Calculated properties

Formula  Symmetry  System  Theory  Remark  Result  experimental value
BaOsF6  #166  (11-20) surface, t_film = 7.5 Å  GGA-PBEsol  -  surface energy per unit area 0.2 J/m^2  -
CuAuSn  F-43m  (110) surface, 4.3 Å film  GGA-PBEsol  -  WF 4.4 eV  -
ScGa3Al2N6  #115  -  r²SCAN  -  unit-cell parameter a 3.195 Å; c lattice constant 13.54 Å  -
CsRb3Ag2PAs  #6  -  MACE-MPA-0 (machine-learned potential)  -  G_Hill 8.12 GPa; Hill-averaged Young's modulus 21.27 GPa; maximum zone-centre vibrational frequency of the computational cell 276.1 cm⁻¹; Cs4Ag2PAs–Rb4Ag2PAs mixing energy (Amm2 endmembers as reference) 4.384 meV atom⁻¹; Poisson's ratio (Voigt–Reuss–Hill average) 0.310; polycrystalline longitudinal sound velocity 2.602 km/s  -
MnFe2Pt  #139  -  GGA-PBEsol  not the ground state  unit-cell parameter a 3.586 Å; c lattice constant 7.948 Å; ρ 11.75 g/cm³; average nearest-neighbor distance 2.536 Å; minimum nearest-neighbour distance 2.536 Å  -
Fe3Pt2Pd  #10  (001) surface, t_film = 13.0 Å  EAM (force field)  -  surface energy per unit area 2.6 J/m^2  -
CaGa4  #12  (010) surface, t_film = 12.1 Å  HSE  -  calculated band gap 0.0 eV  -
SnGe11  #25  -  TPSS  -  density of states within about 0.4 eV of the Fermi energy 0.048 states/eV per atom  -
Cu2ZnGeTe4  I-4  Zr substituting for Cu (site 2 of 2), 1 in 8  r²SCAN+SOC  doubtful: it includes the strain energy of another functional's geometry  energy of substitution 0.0 eV  -
Cs8SeCl5Br2  P2/m  far pair  HSE  -  shortest Se···Se pair distance d_min 8.670 Å  -
HgCoC4N4Se4  #82  -  Hartree-Fock  -  calculated largest gap near EF 9.520 eV; calculated HOMO-LUMO energy gap ΔEHL 9.520 eV  -
stannic oxide (SnO2)  #227  -  MN15  -  calculated band gap 5.4 eV  SnO2 (P42/mnm): band gap 3.6 eV (bulk)